DFT results

PBEsol predicts that the (010) AlInN2 surface (Pna2_1) (thickness t = 6.6 Å) has an ionization potential of 5.6 eV.

r2SCAN predicts that Si substituting for C (next to 6 Zr) in HfZr3C2 (P-3m1) (1 in 12) has an a of 6.700 Å, a c-axis length of 5.417 Å, an average nearest-neighbor distance at the 6-coordinate dopant site of 2.533 Å and an atomic volume change ΔΩ/Ω_0 of 2.173 %.

r2SCAN gives La4PSb2As (Cmmm) a calculated electronic band gap of 0.0 eV.

PBEsol gives As incorporated on the Al sublattice (AsAl) (site 3 of 3) in Al6Fe (Cmcm) (site fraction 1/24) a substitution energy of 0.9 eV.

HSEsol gives Pd incorporated on the Zr sublattice (Pd(Zr)) in cubic zirconium pyrovanadate (Pa-3) (site fraction 1/4) a calculated widest DOS gap near the Fermi level E_F of 3.033 eV and a calculated occupied-unoccupied gap of 3.033 eV. When undoped ZrV2O7 (Pa-3) is measured, the optical gap is 2.05 eV (ceramic, 298 K, UV-vis absorption).

HSEsol gives the (100) Ta2Zr3C5 surface (C2/m) (thickness t = 4.7 Å) a vacuum work function of 4.9 eV.

PBEsol predicts that Si incorporated on the O sublattice (Si(O)) in GdVO4 (gadolinium orthovanadate) (I4_1/amd) (Si doping level: 4.17%) has a total spin moment m_s of the cell of 43.97 Bohr magnetons and a max. atomic spin moment m_s of 6.882 Bohr magnetons.

PBEsol gives the (010) GaAgSr2 surface (Amm2) (thickness t = 9.1 Å) a surface energy σ of 0.6 J/m^2.